First-principles data

Formula & Symmetry & Method & Result \\
\hline
La4Cu3In & Pmm2 & r2SCAN & indium electric field gradient (V$_{zz}$) 5.29 ×10²¹ V/m²; EFG asymmetry parameter η at the In site 0.52; In NQCC (absolute value) 98.8 MHz; position of the highest-frequency peak in the indium NQR spectrum 16.1 MHz \\
SnZnCu$_{2}$S$_{4}$ & P$\bar{4}$2m & r2SCAN & copper electric field gradient (V$_{zz}$) 1.60 ×10²¹ V/m²; EFG asymmetry parameter η at the Cu site 0.42; Cu NQCC (absolute value) 8.51 MHz; position of the highest-frequency peak in the copper NQR spectrum 4.38 MHz; zinc electric field gradient (V$_{zz}$) 0.36 ×10²¹ V/m²; EFG asymmetry parameter η at the Zn site 0.00 \\
Cr$_{8}$TiHf$_{3}$ & P3m1 & r2SCAN & titanium electric field gradient (V$_{zz}$) 0.37 ×10²¹ V/m²; EFG asymmetry parameter η at the Ti site 0.37; Ti NQCC (absolute value) 2.20 MHz; position of the highest-frequency peak in the titanium NQR spectrum 0.466 MHz \\
Ga$_{2}$CuNb & P4/mmm & r2SCAN & niobium electric field gradient (V$_{zz}$) 2.04 ×10²¹ V/m²; EFG asymmetry parameter η at the Nb site 0.00; Nb NQCC (absolute value) 15.7 MHz; position of the highest-frequency peak in the niobium NQR spectrum 2.62 MHz; copper electric field gradient (V$_{zz}$) 4.07 ×10²¹ V/m²; EFG asymmetry parameter η at the Cu site 0.00 \\
Rh$_{4}$Y$_{3}$As$_{4}$ & Immm & r2SCAN & rhodium electric field gradient (V$_{zz}$) 4.27 ×10²¹ V/m²; EFG asymmetry parameter η at the Rh site 0.90 \\
CuLa$_{3}$SiSe$_{7}$ & P6$_{3}$ & r2SCAN+rVV10 & lanthanum electric field gradient (V$_{zz}$) -7.73 ×10²¹ V/m²; EFG asymmetry parameter η at the La site 0.81; La NQCC (absolute value) 38.5 MHz; position of the highest-frequency peak in the lanthanum NQR spectrum 7.67 MHz; copper electric field gradient (V$_{zz}$) 6.98 ×10²¹ V/m²; EFG asymmetry parameter η at the Cu site 0.00 \\
Ag$_{2}$RbPSe$_{2}$S$_{2}$ & C2 & r2SCAN+rVV10 & phosphorus electric field gradient (V$_{zz}$) -0.58 ×10²¹ V/m²; EFG asymmetry parameter η at the P site 0.97; selenium electric field gradient (V$_{zz}$) 43.5 ×10²¹ V/m²; EFG asymmetry parameter η at the Se site 0.55; sulfur electric field gradient (V$_{zz}$) 18.5 ×10²¹ V/m²; EFG asymmetry parameter η at the S site 0.56 \\
In$_{2}$Pt$_{9}$Rh & P4/mmm & r2SCAN & rhodium electric field gradient (V$_{zz}$) 0.64 ×10²¹ V/m²; EFG asymmetry parameter η at the Rh site 0.00; indium electric field gradient (V$_{zz}$) -0.20 ×10²¹ V/m²; EFG asymmetry parameter η at the In site 0.00; In NQCC (absolute value) 3.66 MHz; position of the highest-frequency peak in the indium NQR spectrum 0.610 MHz \\